crystal; symmetry; case; theory; remark; result
Hf2SnSe6; P-3m1; +1.5% biaxial strain in the (0001) plane, other dimensions held; HSE06+D3; -; softest optical mode frequency at q = 0 (negative if unstable) 12.77 cm⁻¹
MgSnAs2; Pna21; on the lattice of MgGeAs2; DFT (r2SCAN); -; softest optical mode frequency at q = 0 (negative if unstable) 32.62 cm⁻¹
Ag1 Cu1 S6 Sc2 Sn2; Cm; -; DFT (r2SCAN); -; "softest optical mode frequency at q = 0 (negative if unstable) 25.31 cm⁻¹; average high-frequency dielectric constant 9.649; long-wavelength index of refraction (isotropic average) 3.106"
Li1 Rb1 S1; F-43m; -; PET-MAD-S 1.6 (machine-learned potential); -; softest optical mode frequency at q = 0 (negative if unstable) 41.86 cm⁻¹
NbAu2; P6/mmm; at 4 GPa; DFT (LDA); -; softest optical mode frequency at q = 0 (negative if unstable) 37.33 cm⁻¹
C2 F4 Lu3 Sc1; Cm; -; DFT (r2SCAN); -; softest optical mode frequency at q = 0 (negative if unstable) 98.70 cm⁻¹
PbHfO3; R3m; at 10 GPa; DFT (PBEsol); -; softest optical mode frequency at q = 0 (negative if unstable) 65.73 cm⁻¹
ordered GaSe0.5S0.5; P3m1; -; HSE06+D3; -; softest optical mode frequency at q = 0 (negative if unstable) 12.90 cm⁻¹
ordered Sn0.4Ge0.6S0.4Te0.6; Cm; +1% strain along [100], no Poisson relaxation; PET-MAD-S 1.6 (machine-learned potential); -; softest optical mode frequency at q = 0 (negative if unstable) 37.05 cm⁻¹
Ti2SiC; P4/mmm; +1% uniaxial strain along [100]; hybrid DFT (HSE06); -; softest optical mode frequency at q = 0 (negative if unstable) -92.18 cm⁻¹
ZnAl2Se4 (zinc aluminum selenide); P-42m; -; DFT (PBEsol); -; "softest optical mode frequency at q = 0 (negative if unstable) 77.19 cm⁻¹; average high-frequency dielectric constant 6.660; long-wavelength index of refraction (isotropic average) 2.581; optical birefringence (extraordinary minus ordinary) 0.003"
Ag5 Pd1; Cmmm; ε_biax = +0.8% in the (100) plane; PET-MAD-S 1.6 (machine-learned potential); -; softest optical mode frequency at q = 0 (negative if unstable) 84.89 cm⁻¹
Pd5 Ru1; P-62m; +3% strain along [11-20], no Poisson relaxation; DFT (PBEsol); -; softest optical mode frequency at q = 0 (negative if unstable) 95.02 cm⁻¹
1T-PtS2; P-3m1; -1.5% biaxial strain in the (10-10) plane; SevenNet-l3i5+D3(BJ) (machine-learned potential); -; softest optical mode frequency at q = 0 (negative if unstable) 236.8 cm⁻¹
GaAlN2; R3m; +2% biaxial strain in the (0001) plane; DFT (r2SCAN); -; "softest optical mode frequency at q = 0 (negative if unstable) 188.5 cm⁻¹; average lattice thermal conductivity at 300 K 120.0 W/m-K; basal-plane (⊥ c) lattice thermal conductivity at T = 300 K 132.8 W/m-K; κL,c(300 K) 94.30 W/m-K; average lattice thermal conductivity of the isotopically pure crystal at 300 K 127.5 W/m-K"
Al2 Cd3 La1; P6/mmm; -; GAM; -; softest optical mode frequency at q = 0 (negative if unstable) 12.53 cm⁻¹
Cl1 Cs2 I3 Mg1; Immm; -; DFT (PBEsol); -; "softest optical mode frequency at q = 0 (negative if unstable) 25.39 cm⁻¹; average high-frequency dielectric constant 3.407; long-wavelength index of refraction (isotropic average) 1.846"
Li1 P1 Ru1 Zr1; F-43m; -; DFT (PBEsol); -; "softest optical mode frequency at q = 0 (negative if unstable) 215.4 cm⁻¹; average lattice thermal conductivity at 300 K 8.494 W/m-K; average lattice thermal conductivity of the isotopically pure crystal at 300 K 8.706 W/m-K"
ordered In0.25Al0.75Sb0.5As0.5; Cm; ε_biax = +1.6% in the (010) plane; DFT (PBEsol); -; softest optical mode frequency at q = 0 (negative if unstable) 37.76 cm⁻¹
In3 P2 Sb1; I-4m2; at p = 2 GPa; DFT (PBEsol); -; "softest optical mode frequency at q = 0 (negative if unstable) 36.27 cm⁻¹; average lattice thermal conductivity at 300 K 10.47 W/m-K; basal-plane (⊥ c) lattice thermal conductivity at T = 300 K 12.30 W/m-K; average lattice thermal conductivity of the isotopically pure crystal at 300 K 10.50 W/m-K"
SiAsS; P-1; +2.4% uniaxial strain along [100], other dimensions held; rVV10; -; softest optical mode frequency at q = 0 (negative if unstable) 102.1 cm⁻¹
Cs3AuCl2; I4/mmm; -; DFT (r2SCAN); -; softest optical mode frequency at q = 0 (negative if unstable) 17.59 cm⁻¹
C15b MgCu4Sn; -; ε_biax = -2% in the (001) plane; PET-OMAD-S (machine-learned potential); -; softest optical mode frequency at q = 0 (negative if unstable) 72.67 cm⁻¹
O8 Ta2 W1; Cm; ε_biax = +1.5% in the (001) plane; DFT (r2SCAN); -; softest optical mode frequency at q = 0 (negative if unstable) -270.3 cm⁻¹
ordered Ba0.5Ca0.5Mo2O4; Amm2; -; PET-OMat-S (machine-learned potential); doubtful: it relaxed to a cell whose proportions differ from the given one's by over 8%; softest optical mode frequency at q = 0 (negative if unstable) 68.89 cm⁻¹
Rh1 Sn1 Sr1; P4/nmm; -; hybrid DFT (HSE06); -; softest optical mode frequency at q = 0 (negative if unstable) 86.72 cm⁻¹
Sr2NbO4; I4/mmm; -1% uniaxial strain along [110]; DFT (PBEsol); -; softest optical mode frequency at q = 0 (negative if unstable) 83.46 cm⁻¹
ordered Mg0.25Cd0.25Zn0.5S; Amm2; -; PET-OMAD-S (machine-learned potential); -; "softest optical mode frequency at q = 0 (negative if unstable) 29.37 cm⁻¹; average lattice thermal conductivity at 300 K 6.161 W/m-K; average lattice thermal conductivity of the isotopically pure crystal at 300 K 6.318 W/m-K"
La1 Mg2 Zn2; I4/mmm; -; hybrid DFT (HSE06); -; softest optical mode frequency at q = 0 (negative if unstable) 92.72 cm⁻¹
Pr2Sn2O5S2; I4/mmm; -; MACE-MPA-0 (machine-learned potential); -; softest optical mode frequency at q = 0 (negative if unstable) 43.24 cm⁻¹
LiAgPb2Cl6; R3; -; DFT (r2SCAN); -; "softest optical mode frequency at q = 0 (negative if unstable) 43.14 cm⁻¹; average high-frequency dielectric constant 3.795; long-wavelength index of refraction (isotropic average) 1.948; optical birefringence (extraordinary minus ordinary) -0.035"
Sr2GeO4 (strontium orthogermanate); I4/mmm; ε_biax = +1% in the (001) plane; DFT (r2SCAN); -; "softest optical mode frequency at q = 0 (negative if unstable) 127.3 cm⁻¹; average high-frequency dielectric constant 3.748; long-wavelength index of refraction (isotropic average) 1.936; optical birefringence (extraordinary minus ordinary) -0.009"